Computed values

Formula & Symmetry & Case & Method & Remark & Result \\
\hline
Ba$_{6}$Pt$_{2}$Au & P$\bar{3}$1m & - & HSE03 & - & density of states within about 0.4 eV of the Fermi level 0.622 states/eV per atom \\
PtNi$_{2}$Cu$_{3}$Al$_{6}$ & P4mm & Pd on the Ni site (site 1 of 2), site fraction 1/8 & hybrid DFT (HSE06) & - & density of states within about 0.4 eV of the Fermi level 0.192 states/eV per atom \\
BaPdAg$_{2}$Ga$_{4}$ & R$\bar{3}$m & - & SG4 & - & density of states within about 0.4 eV of the Fermi level 0.413 states/eV per atom \\
La$_{2}$Cu$_{3}$Al & P6$_{3}$/mmc & neutral Cu-on-Al antisite, 36-atom simulation cell & BEEF-vdW & - & density of states within about 0.4 eV of the Fermi level 0.572 states/eV per atom \\
Hf$_{5}$ZrC$_{3}$N$_{3}$ & P3m1 & Mo on the Hf site (site 3 of 5), site fraction 1/15 & DFT (r2SCAN) & - & density of states within about 0.4 eV of the Fermi level 0.217 states/eV per atom \\
ordered Ag$_{3}$In$_{0.25}$Al$_{0.75}$ & P4/mmm & neutral Ag vacancy (site 2 of 5), 32-atom simulation cell & AM05 & doubtful & density of states within about 0.4 eV of the Fermi level 0.335 states/eV per atom \\
U$_{2}$SbN$_{2}$ & P$\bar{3}$m1 & - & DFT (PBEsol) & - & density of states within about 0.4 eV of the Fermi level 1.772 states/eV per atom; spin polarisation near the Fermi level 60.18 %; largest spin moment on one atom 1.089 μB \\
Sr$_{3}$Cu$_{3}$Zn$_{8}$ & Immm & Al on the Zn site (4-fold site), with 6.25% aluminum & MS0 & - & density of states within about 0.4 eV of the Fermi level 0.421 states/eV per atom \\
La$_{3}$Pt$_{4}$Ga$_{4}$ & C2/m & Pd on the Pt site (6-fold site), site fraction 1/12 & EV93 & - & density of states within about 0.4 eV of the Fermi level 0.500 states/eV per atom \\
Hf$_{4}$ZnGaN$_{2}$ & P$\bar{6}$m2 & Hg on the Zn site, site fraction 1/4 & hybrid DFT (HSE06) & - & density of states within about 0.4 eV of the Fermi level 0.248 states/eV per atom \\
Zr$_{4}$SiC$_{2}$ & P2$_{1}$/m & neutral Si vacancy, 28-atom simulation cell & hybrid DFT (HSE06) & - & density of states within about 0.4 eV of the Fermi level 0.416 states/eV per atom \\
A15 Cr$_{3}$Ge & - & As on the Ge site, site fraction 1/8 & OFR2 & - & density of states within about 0.4 eV of the Fermi level 0.777 states/eV per atom \\
beta-MoGe2 & I4/mmm & Sb substituting for Ge, 1 in 18 & r²SCAN+D3(BJ) & - & density of states within about 0.4 eV of the Fermi level 0.212 states/eV per atom \\
SnSTe & R3m & Pb substituting for Sn (3-fold site), 1 in 8 & DFT (PBEsol) & - & density of states within about 0.4 eV of the Fermi level 0.369 states/eV per atom \\
MgPt2 & I41/amd & neutral Pt vacancy (next to 6 Mg and 6 Pt), 24-atom cell & HISS & - & density of states within about 0.4 eV of the Fermi level 0.297 states/eV per atom \\
ordered Mg$_{0.5}$Zn$_{1.5}$Y & P$\bar{3}$m1 & La on the Y site (site 3 of 3), site fraction 1/12 & r²SCAN+D3(BJ)-ATM & - & density of states within about 0.4 eV of the Fermi level 0.472 states/eV per atom \\